First-principles data

Q: What does harmonic transition-state theory on RPBE//rev-vdW-DF2 give for the reaction Ni(tmeda)* → Ni* + tmeda* on Ni(111) (tmeda: tetramethylethylenediamine) (remark: DFT didn't follow the whole path)?
A: The log10 of the forward rate coefficient in s⁻¹ at 200 °C is -5.0, the log10 of the forward rate coefficient in s⁻¹ at 300 °C is -1.9, the log10 of the forward rate coefficient in s⁻¹ at 400 °C is 0.3 and the log10(k_rev/s⁻¹) at 300 °C, per site at unit coverages is 12.1.

Task: estimate the r²SCAN+rVV10//rev-vdW-DF2 result for dissociation of adsorbed Si2Cl6 into 2 adsorbed SiCl3 on the Co/Si-terminated CoSi(100) surface (remark: not checked against measurements; the slab's lower magnetic state isn't used).
Answer: reaction energy E_rxn, non-interacting separate adsorbates -1.23 eV

Task: estimate the scalar-relativistic PBE0 result for an isolated Li⁰–Sr⁰ atom pair (lowest electronic state found, head-on collision, by centre-of-mass energy) (remark: not checked against measurements).
Answer: distance of closest approach at 1 eV 2.370 angstrom, distance of closest approach at 3 eV 1.857 angstrom, distance of closest approach at 10 eV 1.377 angstrom, distance of closest approach at 30 eV 1.053 angstrom, distance of closest approach at 100 eV 0.729 angstrom and distance of closest approach at 300 eV 0.499 angstrom

Task: estimate the r²SCAN+rVV10 result for an isolated Cu adatom on 2 ML of pseudomorphic Ru on Ir(111) (remark: the program warned about an electronic state; the added element's arrangement is assumed).
Answer: minimum adatom–Ru distance at the TS of the lowest-barrier hop 2.43 angstrom, perpendicular height at the transition state for the most favourable hop, referenced to the clean surface's highest atom 1.95 angstrom, Bader charge at the saddle point for the most favorable hop 0.05 e and magnitude of the adatom's Hirshfeld spin moment at the transition state of the lowest-barrier hop 0.00 μB

Task: estimate the RPBE-D3//r²SCAN+rVV10 result for 1,2,4-triazole adsorbed on amorphous Si2N2O with 1.7 NH2, 3.4 OH and 3.4 NH per nm² (coverage 0.85 per nm², intact) (remark: not checked against measurements; one small patch, and a learned potential made the glass; the surface is metastable, as it has a lower form).
Answer: adsorbate binding energy Eb (more negative = stronger binding) -0.77 eV

Q: What does r²SCAN+rVV10 give for a 2-atom Ta cluster on TiN(111), with a full layer of O in the places of the next N (unreacted with the surface) (remark: this method missed its lab check; rests on an intact structure that is metastable against reacting with the surface; its magnetic state differs between methods; an idealized termination)?
A: The energy of the heaped or upright form less the flat-lying form is 1.25 eV.

Q: What does harmonic transition-state theory on r²SCAN+rVV10//rev-vdW-DF2 give for the dissociation of adsorbed cyclo[CH(SiH2)CHCHCHCH] into adsorbed Cp and SiH2 on the Si-terminated C49-TiSi2(021) surface (lattice parameters a < c < b) (remark: the same calculation in rev-vdW-DF2 missed its lab check on barriers)?
A: The log10 of the forward rate coefficient in s⁻¹ at 200 °C is 6.0, the log10 of the forward rate coefficient in s⁻¹ at 300 °C is 7.6, the log10 of the forward rate coefficient in s⁻¹ at 400 °C is 8.8 and the log10(k_rev/s⁻¹) at 300 °C, per site at unit coverages is 6.3.

Task: estimate the DFT-PBEsol result for perovskite LaAlO3 ((111) film at -2% biaxial strain, space group C2/m, pseudocubic axes a ≤ b ≤ c, single domain at 0 K and fixed strain) (remark: not checked against measurements).
Answer: lowest principal value of the static dielectric constant κ 22.0, principal static dielectric constant ε2 (ε1 ≤ ε2 ≤ ε3) 23.9 and maximum principal static relative permittivity 25.2

Q: What does rev-vdW-DF2 give for CH3C(O)CHC(CH2)O adsorbed on Ni/Si-terminated NiSi(111)?
A: The net QTAIM charge on the adsorbate is -2.69 e, the work-function difference between the surface with and without the adsorbate, one adsorbate per 1.16 nm² is -0.53 eV and the ω_max of the adsorbate (harmonic) is 3045 cm⁻¹.

Task: estimate the r²SCAN+rVV10 result for the reaction O-H* + Hf(NMe2)4 → O-Hf(NMe2)3* + HNMe2 (Hf(NMe2)4 = tetrakis(dimethylamido)hafnium) at a full inhibitor layer of CF3COOH (bound by CF3COOH + OH* → C2O2F3* + H2O; 3.4 per nm²) on amorphous SiO2 with 4.1 OH per nm² (1.45 nm² cell) (remark: not checked against measurements; one patch of a glass that a learned potential made; the slab has a lower form).
Answer: ΔEr for forming the adsorbed products from the non-interacting reactants -0.94 eV and overall energy change of reaction from isolated reactants to isolated products -0.60 eV

Q: What does one-shot HSE06 on r²SCAN+rVV10 orbitals and geometries give for a free-standing (-111) film of 5 cation layers cut from monoclinic (P21/c) ZrO2 (with 4 × (O added as a peroxide) on each face per 44 Å² cell) (remark: not checked against measurements)?
A: The specific surface energy (mean of both faces, relative to the crystal and free O2 at 0 K) is 2.17 J m⁻², the formation energy relative to monoclinic P21/c bulk and gas-phase O2 at 0 K is 602.6 meV per cation, the surface peroxide formation energy E_f per extra O atom (bare slab reference, O2 reservoir, negative if favorable) is 0.784 eV and the ionization energy shift with respect to the bare film (referenced to the bulk band edge, average of both faces) is 1.65 eV.

Task: estimate the B3LYP-D4/C-PCM result for the intermediate in the aqueous cleavage of the Ge-S bond of Ge(OH)3-SGeH3 (a cluster model of sulfur-passivated germanium) by acid hydrolysis with H3O⁺ (3 further explicit waters, etchant at 1 mol/L, associative path; at this point: adduct).
Answer: Ge–S(leaving group) distance 2.691 angstrom